Computed values

| crystal | symmetry | system | theory | remark | result |
|---|---|---|---|---|---|
| CdMnCl4 | - | two-dimensional structure, uniaxially strained in-plane by -2%, normal to a shortest lattice vector | DFT-PBEsol | - | calculated band gap 1.9 eV |
| hexagonal ordered Ta0.4Nb0.6N | P-6m2 | - | DFT-PBE | doubtful: it includes the strain energy of another functional's geometry | energy of formation -1.4 eV per atom |
| orthorhombic Fe2Au3Ni3 | Pmmm | in the Fe2Pt3Ni3 lattice | DFT-PBEsol | - | net moment 1.0 μB per atom |
| monoclinic NbW3Se6Te2 | Pm | +1.6% uniaxial deformation along [010], cell otherwise fixed | PBE+D3(BJ) | - | mean distance to the nearest neighbour 2.575 Å; shortest distance from Te to its first shell of neighbours 2.727 Å; longest distance from Te to its first shell of neighbours 2.770 Å |
| C15 ScAl2 | Fd-3m | - | CHGNet 0.3.0 (machine-learned potential) | - | bulk modulus 71 GPa |
| Na3AlP2 | C2/c | -4.5% biaxial strain in the (001) plane, other dimensions held | DFT-PBEsol | doubtful: it relaxed to a cell whose proportions differ from the given one's by over 8% | hole mass (harmonic mean over directions) 1.401 m_e; energy relative to the unstrained cell 22.70 meV/atom; mean in-plane stress, positive in tension -3.569 GPa |
| monoclinic ordered InAs0.625Sb0.375 | Pm | - | PW91 | doubtful: it includes the strain energy of another functional's geometry | energy of formation -0.2 eV per atom |
| Ga5AlP6 | Pm | - | HSE06@PBE | - | calculated band gap 2.3 eV |
| WSSe | Cm | +0.8% biaxial strain in the (100) plane | GFN1-xTB (tight binding) | - | mean electron mass 0.62 electron masses |
| trigonal ordered Mg0.5Zn0.5O | P3m1 | uniaxially strained by -1.6% along [0001] | DFT-PBE | - | mean transverse strain 0.498 % |
| ordered W0.75Mo0.25S2 | - | two-dimensional structure | DFT-PBE | - | electron affinity 3.7 eV |
| Mo5B2Si | I4/mcm | -1.2% biaxial strain in the (001) plane | DFT-r2SCAN | - | strain normal to the (001) plane 1.144 % |